{"formula": "SnGeS4", "sg": "P-3m1", "case": "+1.12% shear strain between [11-20] and [0001]", "xc": "rev-vdW-DF2", "average nearest-neighbor distance [Å]": 2.513, "minimum distance from S to its nearest neighbors [Å]": 2.468, "longest S–X distance (X = first-shell neighbor) [Å]": 2.563}
{"formula": "WTaTe₄", "case": "freestanding sheet", "xc": "PBEsol", "average nearest-neighbor distance [Å]": 2.731, "separation of the outermost nuclei along the surface normal [Å]": 3.823, "length of lattice vector a [Å]": 3.542, "b [Å]": 6.141, "mean bond length between the Te site and its 3 nearest neighbours [Å]": 2.753}
{"formula": "YSeH", "sg": "P6̄m2", "case": "+1.5% (0001) biaxial strain, out-of-plane dimension fixed", "xc": "PBE", "average nearest-neighbor distance [Å]": 2.497, "minimum distance from Y to its nearest neighbors [Å]": 2.252, "longest Y–X distance (X = first-shell neighbor) [Å]": 2.252}
{"formula": "α-SnSe", "sg": "Pnma", "case": "-2.4% biaxial strain in the (100) plane, other dimensions held", "xc": "rev-vdW-DF2", "average nearest-neighbor distance [Å]": 2.782, "minimum distance from Sn to its nearest neighbors [Å]": 2.782, "longest Sn–X distance (X = first-shell neighbor) [Å]": 2.811}
{"formula": "AgCuCo₂Nb₂", "sg": "Pmma", "case": "+4.5% [100]/[010] shear strain", "xc": "PBEsol", "average nearest-neighbor distance [Å]": 2.476, "minimum distance from Ag to its nearest neighbors [Å]": 2.481, "longest Ag–X distance (X = first-shell neighbor) [Å]": 2.536}
{"formula": "TaFeSr₂O₆", "sg": "P4/mmm", "case": "+4.5% [100]/[001] shear strain", "xc": "PBEsol", "average nearest-neighbor distance [Å]": 2.086, "minimum distance from Ta to its nearest neighbors [Å]": 1.959, "longest Ta–X distance (X = first-shell neighbor) [Å]": 1.962}
{"formula": "Ni₄Pd₄PtFe₃", "sg": "Pmm2", "case": "+1.5% [100]/[010] shear strain", "xc": "PBE", "average nearest-neighbor distance [Å]": 2.577, "minimum distance from Pd to its nearest neighbors [Å]": 2.632, "longest Pd–X distance (X = first-shell neighbor) [Å]": 2.786}
{"formula": "TiHf₂O₆", "sg": "I4/mmm", "case": "in the Hf₂ZrO₆ lattice", "xc": "PBEsol", "average nearest-neighbor distance [Å]": 2.173, "mean bond length between the Ti site and its 8 nearest neighbours [Å]": 2.157}
{"formula": "elpasolite (AlNaK₂F₆)", "case": "+1.5% (111) biaxial strain, out-of-plane dimension fixed", "xc": "PBE", "average nearest-neighbor distance [Å]": 2.110, "minimum distance from F to its nearest neighbors [Å]": 1.845, "longest F–X distance (X = first-shell neighbor) [Å]": 1.845}
{"formula": "AgInCr2O8", "sg": "I-4", "case": "on the lattice of AgInMo2O8", "xc": "PBE", "remark": "doubtful", "average nearest-neighbor distance [Å]": 1.812, "mean bond length between the Cr site and its 4 nearest neighbours [Å]": 1.681}
{"formula": "PtGe", "sg": "P2₁3", "case": "in the CoGe lattice", "xc": "LDA", "average nearest-neighbor distance [Å]": 2.369, "mean bond length between the Pt site and its 13 nearest neighbours [Å]": 2.609}
{"formula": "Al₆WTa", "sg": "P6̄m2", "case": "in the TaWCu₆ lattice", "xc": "PBEsol", "average nearest-neighbor distance [Å]": 2.575, "mean bond length between the Al site and its 12 nearest neighbours [Å]": 2.626}
{"formula": "MgSbF₅", "sg": "P2₁/c", "case": "+1.6% (010) biaxial strain, out-of-plane dimension fixed", "xc": "PBE", "average nearest-neighbor distance [Å]": 2.013, "minimum distance from Sb to its nearest neighbors [Å]": 2.023, "longest Sb–X distance (X = first-shell neighbor) [Å]": 2.351}
{"formula": "YLuO₂F₂", "sg": "R3m", "case": "in the SmYO₂F₂ lattice", "xc": "PBEsol", "average nearest-neighbor distance [Å]": 2.310, "mean bond length between the Lu site and its 8 nearest neighbours [Å]": 2.358}
{"formula": "beta-GaSe", "case": "+2.4% (0001) biaxial strain, out-of-plane dimension fixed", "xc": "PBE+D3(BJ)", "average nearest-neighbor distance [Å]": 2.485, "minimum distance from Ga to its nearest neighbors [Å]": 2.460, "longest Ga–X distance (X = first-shell neighbor) [Å]": 2.510}
{"formula": "Ba₂CsAsBr₂", "sg": "P6̄m2", "case": "+1.5% (0001) biaxial strain, out-of-plane dimension fixed", "xc": "PBE", "average nearest-neighbor distance [Å]": 3.473, "minimum distance from As to its nearest neighbors [Å]": 3.314, "longest As–X distance (X = first-shell neighbor) [Å]": 3.314}
{"formula": "Ruddlesden–Popper NiK₂F₄", "case": "+2.25% [100]/[001] shear strain", "xc": "PBEsol", "average nearest-neighbor distance [Å]": 2.169, "minimum distance from Ni to its nearest neighbors [Å]": 1.988, "longest Ni–X distance (X = first-shell neighbor) [Å]": 1.992}
{"formula": "VZrSe₃Te", "case": "freestanding sheet", "xc": "PBEsol", "average nearest-neighbor distance [Å]": 2.567, "separation of the outermost nuclei along the surface normal [Å]": 3.534, "length of lattice vector a [Å]": 3.534, "b [Å]": 6.198, "mean bond length between the V site and its 6 nearest neighbours [Å]": 2.554}
{"formula": "NaH", "sg": "Fm-3m", "case": "+2% biaxial strain in the (001) plane, other dimensions held", "xc": "PBE", "average nearest-neighbor distance [Å]": 2.419, "minimum distance from Na to its nearest neighbors [Å]": 2.419, "longest Na–X distance (X = first-shell neighbor) [Å]": 2.467}
{"formula": "SiC", "sg": "Cm", "case": "ε = +1.6% along [010], all other strain components zero", "xc": "PBEsol", "average nearest-neighbor distance [Å]": 1.728, "minimum distance from Si to its nearest neighbors [Å]": 1.843, "longest Si–X distance (X = first-shell neighbor) [Å]": 1.949}
{"formula": "Zr₂LaNaO₆", "sg": "I4̄2m", "case": "+2% (001) biaxial strain, out-of-plane dimension fixed", "xc": "PBE", "average nearest-neighbor distance [Å]": 2.211, "minimum distance from Na to its nearest neighbors [Å]": 2.728, "longest Na–X distance (X = first-shell neighbor) [Å]": 2.920}
{"formula": "Al3As2Sb", "sg": "P3m1", "case": "+1.5% uniaxial strain along [0001], other dimensions held", "xc": "PBEsol", "average nearest-neighbor distance [Å]": 2.510, "minimum distance from As to its nearest neighbors [Å]": 2.483, "longest As–X distance (X = first-shell neighbor) [Å]": 2.514}
{"formula": "rocksalt SrTe", "sg": "Fm3̄m", "case": "+3% (001) biaxial strain, out-of-plane dimension fixed", "xc": "PBEsol", "average nearest-neighbor distance [Å]": 3.307, "minimum distance from Sr to its nearest neighbors [Å]": 3.307, "longest Sr–X distance (X = first-shell neighbor) [Å]": 3.406}
{"formula": "B₂NP", "sg": "R3m", "case": "+1.6% (112̄0) biaxial strain, out-of-plane dimension fixed", "xc": "PBEsol", "average nearest-neighbor distance [Å]": 1.697, "minimum distance from P to its nearest neighbors [Å]": 1.860, "longest P–X distance (X = first-shell neighbor) [Å]": 1.994}